PBE+D3(BJ) predicts that Sb2S3 (R-3m) has a formation energy per atom of -0.3 eV per atom. Measurements on Sb2S3 (amorphous, orange) find a formation enthalpy of -36 kcal/mol (298 K).
GGA-PBEsol gives InAlAsSb (P3m1) (+1% uniaxial strain along [11-20]) an average lateral strain of -0.278 %.
HSE gives a sheet of GeBi2Te4 an electron affinity χ of 4.1 eV.
PET-OMat-S (machine-learned potential) gives Cd2PCl (R3m) a formation energy per atom of -0.5 eV per atom.
GFN1-xTB (tight binding) gives InGa4YN6 (Cm) a frequency of the lowest Γ-point optical mode (negative values denote imaginary frequencies) of 46.63 1/cm.
GGA-PBE gives ZnSiO3 (Ibam) (+1.2% uniaxial strain along [001]) a d_max from Si to its first coordination shell of 1.647 angstrom and an average lateral strain of -0.591 %.
GGA-PBE gives CGeSi10 (Cm) a theoretical VBM–CBM gap of 0.0 eV.
GGA-PBE predicts that Ba2SbI (P4/mmm) (+2.4% (001) biaxial strain, out-of-plane dimension fixed) (remark: without LO-TO splitting) has an ω_max(Γ) of 108 1/cm.